* HgB2GeO6 [R-3], -2.25% isotropic strain within the (11-20) plane: DFT (PBEsol) computed energy band gap 2.2 eV
* TiSSe [Pc]: hybrid DFT (HSE06) computed energy band gap 1.9 eV
* WNb2S4Se2 [P3m1]: DFT (r2SCAN) computed energy band gap 0.0 eV
* B2 uranium antimonide: HSE03 computed energy band gap 0.0 eV [experiment: USb (NaCl type, Fm-3m): band gap 0 eV (metallic, no gap)]